Computed values

With r²SCAN, we obtain for P-for-Ni substitution at the NiAl(110)‖w-AlN(000-1) (N-terminated) coincidence interface (most open Ni site substituted (one solute per 0.93 nm²), 8:11 commensurate cells, misorientation 12.4°, AlN strains 3.7% and -2.7%) (remark: not checked against measurements; an idealized interface, with no sites tried inside the AlN) an impurity segregation energy with respect to a substitutional lattice site in bulk NiAl (negative if bound) of -1.35 eV. Calculations on a stack of two antiparallel SnS2 monolayers slipping from the AbC AcB to the AbC BaC stacking sequence (in-plane lattice strained -4% along both axes, site letters run upward, cations lowercase and anions uppercase) with rev-vdW-DF2 (remark: not checked against measurements; this method probably binds layers somewhat too strongly) yield an interlayer cohesive energy of 17.53 meV Å⁻², an interlayer slip barrier of 14.63 meV per unit cell and a sliding energy barrier per unit area of 1.356 meV Å⁻². With CCSD(T)//ωB97X-D3(BJ), we obtain for the gas-phase dissociative ionization e⁻ + ZnMe2(NHMe2) → ZnMe2⁺ + HNMe2 + 2 e⁻ (remark: not checked against measurements) a 0 K thermochemical threshold energy of 9.49 eV. Calculations on cubic cobalt aluminide (space group #221) (strained along the (111) plane normal, no lateral cell relaxation) with GGA-PBEsol (remark: not checked against measurements) yield a theoretical strength in uniaxial strain, taken at the first true-stress peak of 33.7 GPa and an engineering tensile strain at peak stress of 27 %. With r2SCAN+rVV10, we obtain for an isolated Mn adatom on Au(100) a shortest distance to an Au atom at the transition state of the lowest-barrier hop of 2.52 Å, an adatom z coordinate at the saddle point of the easiest hop, with the clean surface's topmost atom at z = 0 of 1.94 Å, a net Bader charge at the saddle point of the lowest-energy hopping path of 0.79 e and an adatom spin moment magnitude (Hirshfeld) at the lowest-barrier hopping saddle point of 5.06 μ_B. With r2SCAN+rVV10, we obtain for the ligand transfer F* + SiCl2(CH3)2 → Cl* + SiFCl(CH3)2, which hands Cl to a top Al atom (originally bonded to 5 F) on α-AlF3(11-20) (1.39 nm² cell) (remark: not checked against measurements) an energy of the most stable bound state found, relative to the separated reactants of -1.55 eV and a reaction energy from the most strongly bound state found to the separated products of 1.35 eV. With HSE, we obtain for Cr on Si's site in Si2N2O (space group Cmc21) (net spin 3 μB at charge -3 and 4 μB at charge -4) (remark: one charge is never the lowest (negative U); the same atoms are lower as another defect; the spin is unsure; an unsure charge correction; such barriers missed their lab check, and real ones can be far lower) a classical activation energy for electron capture at charge -3, from the CC diagram of 0.04 eV and a ΔEb for e⁻ capture (Marcus), initial charge state -3 of 0.05 eV. With LAK on r2SCAN geometries, we obtain for a Zn atom (bonded to 4 O; to 3 O without the defect; 3.70 Å from the defect) at an O vacancy holding two H (charge +2; as one H on metal and a hydroxyl; the missing O was bonded to 2 In and 1 Zn; nearest metals Zn at 1.9 Å, In at 2.0 Å, In at 2.0 Å, In at 3.2 Å and Zn at 3.9 Å) in amorphous indium-zinc oxide (1:2 In:Zn) (remark: such values missed their lab check; a learned potential made the glass) a QCC C_Q for Zn-67 of 43.8 MHz. With HISS, we obtain for H at an interstitial site next to O at an interstitial site (H_i–O_i) in zinc-blende SiGe (alloy with ordered site occupancy, spin-only moment 0 μ_B at charge state +1, 1 μ_B at charge state 0, higher-energy metastable configuration at charge state +1) (remark: one charge is never the lowest (negative U)) a mass-weighted displacement ΔQ between charge states +1 and 0 of 7.13 amu^½ Å and a peak atomic displacement for the +1/0 charge-state pair of 1.13 Å. With r2SCAN+rVV10, we obtain for the band of the symmetric Si-Cl stretch of Cl bonded to Si (mixed with the motion of the slab's own bonds; Si-Si stretch of Si bonded to two Cl and two Si; one mode per cell) at the reacting site after the step SiCl2(g) → SiCl2* (at the two atoms of one dimer (bare Si and bare Si)) on clean Si(001)-(2×1) surface (supercell cross-section 2.4 nm²) (remark: the product may have lower forms; less sure, as it couples to atoms that were held) a contrib. of named motion to band of 42 %. Calculations on gaseous CHFClI (name: chlorofluoroiodomethane) with binary-encounter-Bethe (BEB) theory on G0W0 levels//ωB97X-D3(BJ) (remark: not checked against measurements) yield a total electron-impact ionization cross section at 100 eV of 11.1 Å², a total electron-impact ionization cross section at 200 eV of 8.73 Å², a total electron-impact ionization cross section at 500 eV of 5.10 Å² and a total electron-impact ionization cross section at 1000 eV of 3.09 Å². Calculations on the band of the bend of OH bonded to Si (mixed with the motion of the slab's own bonds; the lower in wavenumber of 2 such; one mode per cell) at the reacting site after the step Ru(chd)(CO)3 → Ru(chd)(CO)2* + CO (chd = 1,3-cyclohexadiene) on (101) surface of α-cristobalite SiO2 with 4.9 Q³ silanols/nm² (supercell cross-section 1.6 nm²) with rev-vdW-DF2 (remark: such values missed their lab check in r2SCAN+rVV10; the product may have lower forms) yield a harmonic frequency ω of 839 1/cm. Calculations on La on Zr's site next to interstitial H in ZrSiO4 (space group I41/amd) (charge 0, C1 symmetry, local vibrational mode: the 4th highest of 4, a bend or wag of H across its bond to O, in a phonon gap) with r²SCAN (remark: its lab check passed, but had no case like this) yield a harmonic frequency ω of 735 1/cm and a ¹⁸O-labelled mode wavenumber in the harmonic approximation (label replacing one ¹⁶O at 0.99 Å from the H of the defect) of 729 1/cm. With r²SCAN, we obtain for a free-standing 3.11 nm thick (111) film of Ir (space group Fm-3m) (14 atomic layers, with 7.8 F atoms/nm² adsorbed in an ordered layer on the top face, 300 K, current along [10-1], by projection on atomic spheres) a G_layer/G_total (ballistic, layer 12 from the top) of 6.4 %, a G_layer/G_total (ballistic, layer 13 from the top) of 7.8 % and a G_layer/G_total (ballistic, layer 14 from the top) of 9.1 %. Calculations on an O atom (neighbours In at 2.05 Å (which has 6 O), In at 2.08 Å (6 O), In at 2.15 Å (6 O)) in amorphous indium-gallium oxide (2:1 In:Ga) (quenched, defect-free, sample ID 6, 1 eV broadening applied, energy calibrant: measured ZnO peak) with r2SCAN with a full core hole (remark: not checked against measurements; a learned potential made the glass) yield an O K-edge σ_abs at peak 1 of 3 of 1.02 Mb, an O K-edge XAS intensity at the top of peak 2 of 3 (as a cross section) of 0.75 Mb and an oxygen K-edge X-ray absorption cross section at peak 3 of 3 of 0.78 Mb. Calculations on N on O's site next to a vacancy of Zn in wurtzite ZnO (space group P63mc) (net spin 1 μB at charge +2 and 2 μB at charge +1) with r²SCAN (remark: one charge is never the lowest (negative U); the same atoms are lower as another defect; it has rearranged away from the named sites; this method missed its lab check) yield a (2+/+) level relative to the valence band maximum of 0.39 eV and a (2+/+) level's depth below the conduction band minimum of 0.87 eV. With r2SCAN ΔSCF on r2SCAN+rVV10 geometries, we obtain for a C atom (bonded to 3 H and N; one of 8 alike) of intact adsorbed Ti(NMe2)4 on bare GaAs(110) (coverage 0.74 per nm²) (remark: not checked against measurements) a ΔBE(C 1s) referenced to C with 3 H neighbors and one N neighbor in gaseous Ti(NMe2)4, 8-atom average of 0.37 eV, an initial-state part of the C 1s shift (relative to C bonded to 3 H and N in gaseous Ti(NMe2)4, a mean over 8 such atoms) of 1.58 eV and a final-state (screening) part of the C 1s shift (relative to C bonded to 3 H and N in gaseous Ti(NMe2)4, a mean over 8 such atoms) of -1.21 eV. With B2GP-PLYP-D3(BJ)//ωB97X-D3(BJ), we obtain for the gas-phase ion-pair formation e⁻ + SeH(NMe2) → SeH⁻ + NMe2⁺ (rearranged) + e⁻ (remark: not checked against measurements) a 0 K thermochemical threshold energy of 5.67 eV. With harmonic transition-state theory on RPBE//rev-vdW-DF2, we obtain for the reaction CCHCHCHCHC* → 2 CHCHC* on Si/Ti-terminated C54-TiSi2(131) (axes a < b < c) a log10 of the forward rate constant in s⁻¹ at 200 °C of 2.0, a log10 of the forward rate constant in s⁻¹ at 300 °C of 4.0, a log10 of the forward rate constant in s⁻¹ at 400 °C of 5.4 and a 300 °C reverse rate constant per site at unit coverages, log10(k/s⁻¹) of 0.9. Calculations on adsorbed SiHCl2 on Rh(100) with rev-vdW-DF2 yield a q_ads (Bader) of 0.13 e, a work-function difference between the surface with and without the adsorbate, one adsorbate per 1.16 nm² of -0.23 eV and a highest harmonic vibrational frequency of the adsorbate of 2115 1/cm. With PBE0-D3(BJ)//ωB97X-D3(BJ), we obtain for gaseous WF6(thf) (name: hexafluoro(tetrahydrofuran)tungsten) (remark: not checked against measurements) a vertical ionization energy of 10.80 eV, an adiabatic ionization energy (cation is a weakly bound complex of fragments) of 8.99 eV, a vertical electron affinity (VEA) of 1.52 eV, an AEA to a weakly bound anionic complex of fragments of 3.08 eV and a VDE of the anion (dissociated into weakly bound fragments) of 3.80 eV. Calculations on Zn on Sn's site in rutile SnO2 (space group P42/mnm) (charge +1, spin 3/2, about Cs symmetry, nucleus: Sn with 6 O at 2.01 to 2.15 Å, 2.15 Å from the atom with the most spin, mean of 2 alike) with r2SCAN on HSE06 geometries (remark: a lower, rearranged state exists) yield a net unpaired spin inside the atomic Voronoi polyhedron of -0.008 electrons. With GGA-PBEsol, we obtain for perovskite BaTiO3 with 1 La and 1 Na both substituting for Ba per 8 formula units (most stable configuration found, fully relaxed, monoclinic Cm, pseudocubic a ≤ b ≤ c) (remark: not checked against measurements; includes local shifts around the defects) a mean polar off-centring of titanium along the a axis of 0.072 Å, a mean Ti polar displacement along the b axis of 0.095 Å and a polar displacement parallel to c averaged over titanium sites of 0.095 Å. With HSE06 on r2SCAN geometries, we obtain for Si on C's site at the Lomer edge dislocation in C (space group Fd-3m) (Burgers vector 1/2⟨110⟩, line along ⟨110⟩, glide plane (001), core structure: 5/7 ring, one defect per 10.1 Å of line) (remark: the same calculation in r2SCAN missed its lab check in Si; the crystal between the cell's cores is strongly sheared) a defect–dislocation interaction energy, attraction counted as positive, Fermi energy 0.03 eV above the valence band edge of 4.52 eV and a defect–dislocation interaction energy, attraction counted as positive, Fermi energy 4.49 eV above the valence band edge of 4.52 eV. Calculations on a surface Hf atom (bonded to 7 O; 1.8 Å below the adsorbate-free surface's top heavy atom) beside intact adsorbed NbCl5 on hydroxylated monoclinic HfO2 (-111) facet with 2.3 terminal OH and 2.3 μ-OH groups per nm² (0.76 nm⁻² coverage) with HSE06 ΔSCF on r2SCAN+rVV10 geometries (remark: its lab check passed, but had no case like this; a bond of the surface opens; less sure for a transition metal in a compound) yield a ΔEB(Hf 4f7/2) relative to the substrate line of 0.19 eV. Calculations on the AbA BcB AbA CaC AbA polytype of 5-layer MoSe2 (stacking listed bottom to top, anions in uppercase) with r2SCAN+rVV10 (remark: not checked against measurements) yield a conduction band edge at a fraction 0.56 of the path from Γ to K with respect to the vacuum level above the slab of -4.134 eV, a layer 1 character of the conduction-band minimum (bottom layer = 1) of 4 %, a layer 2 character of the conduction-band minimum (bottom layer = 1) of 13 %, a layer 3 character of the conduction-band minimum (bottom layer = 1) of 31 %, a layer 4 character of the conduction-band minimum (bottom layer = 1) of 40 % and a layer 5 character of the conduction-band minimum (bottom layer = 1) of 13 %. With harmonic transition-state theory on RPBE//rev-vdW-DF2, we obtain for the dissociation of adsorbed HI into adsorbed H and I on Si/Ti-terminated Ti5Si3(0001) (remark: the program warned about an electronic state; the saddle is mainly another motion than the bond's breaking) a log10 of the forward rate constant in s⁻¹ at 200 °C of 12.1, a log10 of the forward rate constant in s⁻¹ at 300 °C of 12.2, a log10 of the forward rate constant in s⁻¹ at 400 °C of 12.3, a 300 °C reverse rate constant per site at unit coverages, log10(k/s⁻¹) of -15.7 and a log10 of the reactive sticking coefficient at 300 °C of -1.0. With rev-vdW-DF2, we obtain for SiHCl3 adsorbate on tetragonal WSi2(112) (Si termination) precovered with CO at 9.6 nm⁻² (cell cross-section 1.24 nm^2) (remark: the surface itself rearranges; the layer rearranges into a lower form than its reference; the layer has a lower arrangement that the search missed; the search may have missed a lower arrangement of the layer; may include a further rebuilding of the surface; the layer is metastable) a largest Cl-Si bond length inside the adsorbate of 2.06 Å and an intra-adsorbate Si–H bond length of 1.47 Å. With PBEsol on HSE06 geometries, we obtain for Al substituting for Zr next to La substituting for Hf (Al_Zr–La_Hf) in HZO (space group #7) (polar o-phase, (001) planes stacked Hf/Zr/Hf/Zr, q = -1, spin state S = 1/2, local symmetry ~C1) (remark: this charge is never the stable one) a total aluminum spin population of 0.00 electrons, a total hafnium spin population of -0.01 electrons, a total lanthanum spin population of 0.01 electrons, a total oxygen spin population of 1.00 electrons and a total zirconium spin population of 0.00 electrons. Calculations on the etch step NF3(g) → F (on 1 Zn) + NF2 (on 1 S) (NF3 breaking its N-F bond) on bare zinc-blende ZnS(110) (1.22 nm² cell) with transition-state theory on r2SCAN+rVV10 (remark: not checked against measurements) yield a log10(rate/s⁻¹) per free site, from the gas at 1 Torr and 25 °C of 0.5, a log10(rate/s⁻¹) per free site, from the gas at 1 Torr and 250 °C of 1.0, a log10(rate/s⁻¹) per free site, from the gas at 1 Torr and 600 °C of 1.5, a lg(k/s⁻¹) at 25 °C, reactant already adsorbed of 6.9, a lg(k/s⁻¹) at 250 °C, reactant already adsorbed of 9.0 and a lg(k/s⁻¹) at 600 °C, reactant already adsorbed of 10.2. With LAK on r2SCAN geometries, we obtain for Al-doped Si3Ge (P-4m2, 0.521% of Si sites substituted, 1.9×10²⁰ cm⁻³) (ordered alloy, periodic neutral dopants, 2Si+2Ge neighbor site, undoped r2SCAN lattice parameters, site sym. mm2, w/o SOC) (remark: not checked against measurements; another form is close in energy, and other methods may prefer it) an energy of the conduction-band valley on the Γ→Z line at 0.33 of its length relative to the CB minimum, undoped host of 0.156 eV and a change on doping of the conduction-band valley energy at 0.33 from Γ to Z relative to EC of 0.002 eV. With LAK + defect scattering theory, we obtain for the rearranged defect that replaces one Si with N in PdSi (space group Pnma) (remark: not checked against measurements; less reliable, as a host atom has left its site; may depend on the cell's size) an average residual resistivity per at.% over crystal directions, dilute limit of 47.6 μΩ cm per at.%.